According to r2SCAN meta-GGA, a Ru_Sn center in Sr2PbO4-type dicadmium stannate (1 in 4) (remark: doubtful: differences from other cells or methods may come from unequal k-meshes, smearings or other settings) has a maximum spin magnetic moment on a single atom of 1.297 μ_B.
According to optPBE-vdW, IrLa6Te2 (#189) has a mean atomic volume of 31.2 Å³ per atom.
At the DFT (PBEsol) level, a neutral Va_In center in In3Pt2RhLa3 (#157) (27-atom cell, from the pure elements) shows an energy of formation of 2.06 eV.
According to r2SCAN meta-GGA, a (110)-oriented surface of ordered Mg0.5Zn0.5Sc (#99) (4.4 Å film) has a surface energy per unit area of 1.09 J m-2.
According to r2SCAN-L, GaCu2NiSc4 (#166) (remark: doubtful: it includes the strain energy of another functional's geometry) has a formation energy from the elements of -0.42 eV atom⁻¹.
According to BEEF-vdW, an As_Cu center in delafossite CuScO2 (#166) (1 in 7) has a total spin magnetic moment of the cell of 1.999 μ_B.
At the DFT-LDA level, Au2V3 (#139) shows a N(E) within ~0.2 eV of EF of 0.812 states/eV per atom.
According to HSE12s, a (110) film of AlAu2 (about 10 Å thick, with Hg for the outermost Au) has a work function φ of 4.53 eV.